First-principles data

Formula & System & Theory & Remark & ¹⁷O NMR quadrupolar coupling parameter C_Q [MHz] & Quadrupolar asymmetry \\
\hline
low-density amorphous InGaZnO$_4$ (5.24 g/cm³) & O atom (bonded to 1 In and 2 Ga at 1.81 to 2.20 Å), no defects, quench #3 & r2SCAN & such values missed their lab check; a learned potential made the glass; the sign means little, as η is near 1 & 4.73 & 0.90 \\